Calculated properties

We ran ωB97M-V/SMD//B3LYP-D4 on the intermediate of water-mediated Si-O bond cleavage in SiH2(GeH3)-OH (SiGe cluster model) in aqueous solution (3 further explicit waters, in pure water, associative path; at this point: adduct) and found that its Si–O(leaving group) Wiberg bond index is 0.64, its IAO partial charge of the central Si is 1.08 e and its leaving-oxygen IAO charge is -0.84 e. We ran ωB97M-V/SMD//B3LYP-D4 on the second intermediate species formed as H3PO4 splits the silicon–oxygen bond of SiF3-OSiH3 (a cluster mimicking SiO2) in aqueous solution (1 further explicit water, etchant at 1 mol/L, associative path; at this point: adduct) and found that its Si–O(leaving group) Wiberg bond index is 0.55, its IAO partial charge of the central Si is 1.96 e and its leaving-oxygen IAO charge is -1.00 e. When the third intermediate in the aqueous cleavage of the Si-O bond of Si(OH)2F-OH by water (3 further explicit waters, in pure water, associative path; at this point: adduct) is calculated with ωB97M-V/SMD//B3LYP-D4, the Si–O(leaving group) Wiberg bond index is 0.40, the IAO partial charge of the central Si is 1.93 e and the leaving-oxygen IAO charge is -0.72 e. We ran ωB97M-V/SMD//B3LYP-D4 on the second intermediate in the aqueous cleavage of the Si-O bond of Si(OSiH3)(OH)F-OSiH3 (a cluster model of SiO2) by HF with H3PO4 (3 further explicit waters, etchant at 1 mol/L, its parts already together, associative path; at this point: adduct) and found that its Si–O(leaving group) Wiberg bond index is 0.39, its IAO partial charge of the central Si is 1.98 e and its leaving-oxygen IAO charge is -0.85 e.